First-principles data

At the HSE06 level, Mg₈Pt₄Pd₂ZnIn (P2/m, no. 10) (remark: doubtful: this method may have relaxed the cell to another structure than the given one) shows a mixing energy relative to Mg₄Pt₂PdIn and Mg₄Pt₂PdZn in the R3̄m structure of 1.859 meV per atom.